DFT results

Q: What does r2SCAN+rVV10 give for Lu₂Se₂S in #70?
A: The magnetic moment is 0.0 μ_B/atom.

Q: What does r2SCAN+rVV10 give for chalcopyrite AgInSe₂ in #122?
A: The magnetic moment is 0.0 μ_B/atom.

Q: What does r2SCAN give for CoPd₄ in #139?
A: The magnetic moment is 0.6 μ_B/atom.

Q: What does r2SCAN+rVV10 give for KLiSO4 in P31c?
A: The magnetic moment is 0.0 μ_B/atom.

Task: estimate the r2SCAN+rVV10 result for K₃NaSn₃Se₈ in #125.
Answer: magnetic moment 0.0 μ_B/atom

Q: What does r2SCAN+rVV10 give for Sr₃Cu₂Sc₂O₅S₂ in #139?
A: The magnetic moment is 0.0 μ_B/atom.

Q: What does r2SCAN give for BaSrMgWO₆ in #129?
A: The magnetic moment is 0.0 μ_B/atom.

Task: estimate the r2SCAN+rVV10 result for 2H-MoS2 in P63/mmc.
Answer: magnetic moment 0.0 μ_B/atom